| compound | space group | system | theory | result |
|---|---|---|---|---|
| Zr5Ga2Sb | Fmmm | Ge substituting for Sb, 1 in 4 | DFT (LDA) | electronic density of states near the Fermi level (within about 0.4 eV) 1.159 states/eV per atom |
| BiAg$_5$Pd$_6$ | Cmmm | - | DFT-PBEsol | electronic density of states near the Fermi level (within about 0.4 eV) 0.353 states/eV per atom; G$_{VRH}$ 43.93 GPa; aggregate Young's modulus Y (VRH) 120.0 GPa; ν (Hill average) 0.366; longitudinal wave speed c$_L$ in a polycrystal 4.175 km/s; transverse acoustic velocity v$_T$ in polycrystalline form 1.921 km/s |
| Sn$_2$YCa | P4/mmm | - | DFT-HSE06 | electronic density of states near the Fermi level (within about 0.4 eV) 0.479 states/eV per atom; G$_{VRH}$ 24.53 GPa; aggregate Young's modulus Y (VRH) 63.29 GPa; elastic stiffness c11 81.55 GPa; elastic stiffness c12 24.29 GPa; elastic stiffness c13 35.33 GPa |
| AuTi$_{10}$Sb$_5$ | C2 | neutral vacant antimony site (next to 10 Ti), 32-site supercell | DFT-PBEsol | electronic density of states near the Fermi level (within about 0.4 eV) 1.072 states/eV per atom |
| Ag$_3$Pd | P6$_3$/mmc | neutral silver-on-palladium antisite, 24-site supercell | r2SCAN+SOC | electronic density of states near the Fermi level (within about 0.4 eV) 0.240 states/eV per atom |
| MgYAlGe2 | P3m1 | - | TM | electronic density of states near the Fermi level (within about 0.4 eV) 0.170 states/eV per atom |
| GaPd$_6$Ca$_2$ | C2/m | - | DFT (LDA) | electronic density of states near the Fermi level (within about 0.4 eV) 0.402 states/eV per atom |
| Si6C | I-4m2 | - | GFN1-xTB (tight binding) | electronic density of states near the Fermi level (within about 0.4 eV) 0.046 states/eV per atom |
| Pd$_{13}$Te$_3$ | Fd$\bar{3}$m | substitutional bromine impurity at the tellurium site (site 2 of 2), site fraction 1/6 | optB88-vdW | electronic density of states near the Fermi level (within about 0.4 eV) 0.643 states/eV per atom |
| Al$_4$CoRhRu$_2$ | R$\bar{3}$m | neutral aluminum-on-rhodium antisite, 32-site supercell | r2SCAN+rVV10 | electronic density of states near the Fermi level (within about 0.4 eV) 0.293 states/eV per atom |
| MoPd12Au3 | P4/mmm | neutral Au-on-Pd antisite (site 4 of 5), 32-atom cell | DFT-PBEsol | electronic density of states near the Fermi level (within about 0.4 eV) 1.059 states/eV per atom |
| Sn$_3$Co$_2$La$_9$ | P$\bar{3}$m1 | neutral vacant lanthanum site (13-fold site), 28-site supercell | DFT-PBEsol | electronic density of states near the Fermi level (within about 0.4 eV) 0.852 states/eV per atom |